First-principles data

Cu(C2H5) adsorbed on Cu(111) by rev-vdW-DF2 => shortest bond from adsorbate Cu to surface Cu 2.40 Å, Cu-C bond length within the adsorbate 1.94 Å, longest C-H bond length within the adsorbate 1.11 Å, C-C bond length within the adsorbate 1.52 Å